DFT results

HSE06 hybrid DFT predicts that tetragonal Ag<sub>2</sub>GeMoN<sub>4</sub> (I-4) has a computed band gap of 1.71 eV.

DFT (PBEsol) predicts that PbNbNO2 (I4cm) has a computed band gap of 0.64 eV.